Within r²SCAN, the (001) surface plane of tetragonal TiTaGe (space group I4/mmm) (7.1 Å thin film) is found to have a density of states within about 0.2 eV of the Fermi level of 0.708 states/eV per atom.

The neutral barium vacancy (VBa) in tetragonal Ba2WAlO6 (space group I4/mmm) (30 atoms per supercell) was studied in GGA-PBEsol, where its density of states within about 0.4 eV of the Fermi level equals 0.317 states/eV per atom.